We ran RPBE//rev-vdW-DF2 on the reaction Rh(CH2CHCHCH2)(Cp)* → Rh(CH2CHCHCH)(Cp)* + H* on Rh(111) (remark: DFT didn't follow the whole path) and found that its forward activation barrier from the adsorbed reactant is 0.95 eV and its energy of the activated complex relative to the reactant in the gas phase is 0.38 eV.
We ran RPBE//r²SCAN+rVV10 on an inhibitor layer of 1-octanethiol (bound by OctSH → C8H17S* + ½ H2) on bare W(110) slab (1.48 nm² cell) (remark: r2SCAN+rVV10 missed its lab check on layers' densities and losses) and found that its reaction energy per newly adsorbed molecule as the surface density rises from 0 to 0.7 molecules/nm² is -1.21 eV, its reaction energy per newly adsorbed molecule as the surface density rises from 0.7 to 1.3 molecules/nm² is -1.21 eV, its reaction energy per newly adsorbed molecule as the surface density rises from 1.3 to 2 molecules/nm² is -0.99 eV, its reaction energy per newly adsorbed molecule as the surface density rises from 2 to 2.7 molecules/nm² is -1.05 eV, its reaction energy per newly adsorbed molecule as the surface density rises from 2.7 to 3.4 molecules/nm² is -1.47 eV and its reaction energy per newly adsorbed molecule as the surface density rises from 3.4 to 4 molecules/nm² is -0.83 eV.
When a surface Si atom (bonded to 4 O and H; 1.5 Å below the adsorbate-free surface's top heavy atom) beside intact adsorbed SiHMe3 on dehydrated a-SiO2 (strained, exposed Si sites, 1.4 free OH nm⁻²) (coverage 0.69 per nm²) is calculated with r²SCAN on r²SCAN+rVV10 geometries (remark: one small patch, and a learned potential made the glass; the surface is metastable, as it has a lower form; at best metastable, as a reacted form is lower), the ground-state q_Bader(Si) is 3.17 e and the Bader charge of Si with the core hole (hole charge included) is 3.13 e.
When an isolated system of one neutral manganese atom and one neutral strontium atom (lowest electronic state found, relative to the separate atoms) is calculated with scalar-relativistic CCSD(T) (remark: not checked against measurements), the interaction potential at an internuclear distance of 0.35 Å is 4352.6 eV, the interaction potential at an internuclear distance of 0.4 Å is 2991.2 eV, the interaction potential at an internuclear distance of 0.45 Å is 2140.6 eV, the interaction potential at an internuclear distance of 0.5 Å is 1574.6 eV, the interaction potential at an internuclear distance of 0.6 Å is 890.3 eV and the interaction potential at an internuclear distance of 0.7 Å is 525.7 eV.
When the gas-phase ion-pair formation e⁻ + AlMe2(OSiH3) → AlMe2⁺ + SiH3O⁻ + e⁻ is calculated with B2GP-PLYP-D3(BJ)//ωB97X-D3(BJ) (remark: not checked against measurements), the thermochemical threshold at 0 K is 8.86 eV.
When Br on Se's site in free-standing monolayer 1T-HfSe2 is calculated with r²SCAN+rVV10 (remark: depends on the cell's size; not checked against measurements), the E_f (q = 0) vs. solid Br and solid Se is 0.13 eV.
We ran PBEsol on HSE06 geometries on a v(O) center in hexagonal GeO2 (charge +1, spin 1/2, about C1 symmetry, nucleus: Ge with 4 O at 1.74 to 1.75 Å, 3.18 Å from the atom with the most spin) (remark: this charge is never the stable one) and found that its ⁷³Ge NQCC (eQV_zz/h) is 7.17 MHz and its local spin population from Voronoi analysis is 0.015 electrons.
We ran RPBE on δ-Al3Pd2 (remark: not checked against measurements) and found that its electron-phonon mass enhancement parameter λ is 0.213, its transport electron-phonon coupling constant λ_tr along a is 0.222, its transport electron-phonon coupling constant λ_tr along c is 0.200 and its Allen-Dynes logarithmic average phonon frequency is 19.9 meV.
We ran PBEsol on a rutile cell of 12 TiO2 formula units with 1 Ti replaced with Zn and 1 O atom removed (lowest arrangement found, stress-free, space group Pm, the ideal rutile cell's axes a ≤ b, single domain at 0 K and fixed strain) (remark: the same calculation in r2SCAN+rVV10 missed its lab check; a very soft mode makes the permittivity uncertain along one axis; the cell is polar, so this may be a frozen ferroelectric's response; undoped rutile TiO2 comes out much too soft) and found that its minimum principal static relative permittivity is 103, its intermediate principal component of the diagonalized static dielectric tensor is 116 and its maximum principal static relative permittivity is 401.
We ran ωB97M-V/SMD//B3LYP-D4 on the aqueous cleavage of the Si-Br bond of SiH2(SiH3)-Br (a cluster model of silicon after a halogen's etch) by acid hydrolysis with H3O⁺ (3 further explicit waters, etchant at 1 mol/L, associative path) (remark: this method missed its lab check; rough, as its top isn't a saddle; probably too high, as the hydronium must stay beside the bond) and found that its activation free energy at 25 °C (largest rise from the reactants or any earlier minimum) is 54.4 kJ/mol, its log10(k_Eyring/s⁻¹) per bond at 25 °C with 1 mol/L etchant is 3.3 and its log_10 of the second-order transition-state theory rate constant per bond in M⁻¹ s⁻¹ (25 °C, dilute limit) is 3.3.
When the gas-phase reaction SiH3(OH) → SiH2(OH) + H is calculated with a collision-limit estimate on ωB97M(2)//PBE0-D3(BJ) (remark: not checked against measurements), the maximum possible log10 k∞ at 200 °C, k∞ in s⁻¹ is -26.0, the maximum possible log10 k∞ at 300 °C, k∞ in s⁻¹ is -18.5 and the maximum possible log10 k∞ at 400 °C, k∞ in s⁻¹ is -13.2.
When an In atom (bonded to 6 O; 3.66 Å from the defect) at an O vacancy (charge +2; the missing O was bonded to 2 In and 1 Ga; nearest metals Ga at 2.1 Å, In at 2.4 Å, In at 2.7 Å, Ga at 3.0 Å and Ga at 3.4 Å) in amorphous indium gallium oxide with an atomic In:Ga ratio of 1:2 is calculated with HSE06 on r²SCAN geometries (remark: such values missed their lab check, which had only other elements; a learned potential made the glass), the ¹¹⁵In quadrupole coupling C_Q (eQV_zz/h) is 181 MHz.
We ran r²SCAN+rVV10 on a freestanding (011)-oriented monoclinic Hf0.5Zr0.5O2 (P21/c) thin film with a thickness of 8 cation layers (Hf and Zr in alternate planes, with 1 H2O taken up on each face per 38 Å² cell) (remark: not checked against measurements) and found that its average cation Bader charge in cation layer 1 from the surface (averaged over both surfaces) is 2.65 e, its average cation Bader charge in cation layer 2 from the surface (averaged over both surfaces) is 2.66 e, its average cation Bader charge in cation layer 3 from the surface (averaged over both surfaces) is 2.66 e and its average cation Bader charge in cation layer 4 from the surface (averaged over both surfaces) is 2.66 e.
We ran scalar-relativistic r²SCAN on an isolated system of one neutral carbon atom and one neutral titanium atom (lowest electronic state found, relative to the separate atoms) (remark: not checked against measurements) and found that its interaction potential at an internuclear distance of 0.35 Å is 842.8 eV, its interaction potential at an internuclear distance of 0.4 Å is 607.4 eV, its interaction potential at an internuclear distance of 0.45 Å is 451.8 eV and its interaction potential at an internuclear distance of 0.5 Å is 341.3 eV.
We ran HSE06 on a Mg(Si) center in α-N4Si3 (P31c) (on the 6c site with 4 N neighbours at a mean 1.73 Å) (remark: a further charge may be stable) and found that its maximum stable charge state, q_max is 0.00 e and its minimum stable charge q_min is -2 e.
We ran r²SCAN on a Zn atom (bonded to 4 O; 3.34 Å from the defect) at an O vacancy (charge +2; the missing O was bonded to 1 In, 2 Ga and 1 Zn; nearest metals Ga at 2.1 Å, Ga at 2.2 Å, In at 2.7 Å, Ga at 3.0 Å and Zn at 3.1 Å) in a-InGaZnO (In:Ga:Zn = 2:1:1) (remark: such values missed their lab check; a learned potential made the glass; includes a lasting rearrangement of the glass; the sign means little, as η is near 1) and found that its C_Q(⁶⁷Zn) is -16.1 MHz and its asymmetry η_Q of the quadrupole coupling tensor is 0.94.
When F in place of O at the 180° domain wall on (100) in tetragonal PbTiO3 (with a and b clamped to SrTiO3, charge +1, defect at (0.5, 0, 0.5) of the non-polar parent's cell, one defect per 65 Å² of wall) is calculated with PBEsol on r²SCAN+rVV10 geometries (remark: not checked against measurements; uncorrected for its images' field, which can attract the wall), the defect binding energy at the domain wall, where positive values favour binding is 0.086 eV and the energy difference between the two domains (absolute value) is 0.001 eV.
When a Zn atom (bonded to 4 O; 3.44 Å from the defect) at an O vacancy (charge +2; the missing O was bonded to 1 In, 1 Ga and 1 Zn; nearest metals Zn at 2.1 Å, Ga at 2.7 Å, In at 2.9 Å, Zn at 3.4 Å and Ga at 3.5 Å) in a-InGaZnO (In:Ga:Zn = 1:2:1) is calculated with LAK on r²SCAN geometries (remark: such values missed their lab check; a learned potential made the glass; includes a lasting rearrangement of the glass), the C_Q(⁶⁷Zn) is 17.6 MHz.
We ran ωB97M-V//ωB97X-D3(BJ) on the oxidative addition [Rh(Me-amd)(CO)] + NH3 → [RhH(Me-amd)(NH2)(CO)] in the gas phase (Me-amd: N,N'-dimethylacetamidinate) and found that its κ_Eck at 100 °C for the highest-lying TS is 1.6, its κ_Eck at 200 °C for the highest-lying TS is 1.4, its κ_Eck at 300 °C for the highest-lying TS is 1.2 and its κ_Eck at 400 °C for the highest-lying TS is 1.2.
When PH3 adsorbed on the bare (111) facet of Cu (coverage 1.14 per nm², intact) is calculated with RPBE, the shortest P-Cu bond length between adsorbate and surface is 2.29 angstrom.
When interstitial Na in WO3 (P21/c) (with the pure elements as reservoirs) is calculated with r²SCAN with HSE06 band edges (remark: a lower state may be missing; not checked against measurements), the defect formation energy with E_F halfway between the VBM and CBM is -3.79 eV and the favored charge state for the Fermi level at the gap center is 1 e.
We ran HISS on interstitial O in amorphous In-Ga-Zn oxide (In:Ga:Zn = 10:1:1) (at a site where it rests at charge 0 as a peroxide ion, with O bonded to In at 2.12 Å, Ga at 2.15 Å, and O bonded to In at 2.17 Å, In at 2.18 Å, Fermi level at the conduction band minimum, against ½O2) (remark: a learned potential made the glass; not checked against measurements, and a related check on crystals missed; one site in one model) and found that its formation energy in charge state 0 is 0.66 eV and its formation energy in charge state -2 is -1.48 eV.
We ran ωB97M-V//ωB97X-D3(BJ) on the gas-phase dissociation AlMe3(OH2)⁺ → AlMe3 + H2O⁺ (remark: not checked against measurements) and found that its fragmentation energy at 0 K is 5.08 eV.
When MoCl5 on the Si-terminated (110) surface of Mo3Si is calculated with detailed balance with unit sticking on optB88-vdW//rev-vdW-DF2 (remark: the same calculation in rev-vdW-DF2 missed its lab check on binding energies), the lg(k_des/s⁻¹) at T = 200 °C is -19.4, the lg(k_des/s⁻¹) at T = 300 °C is -12.8 and the lg(k_des/s⁻¹) at T = 400 °C is -8.3.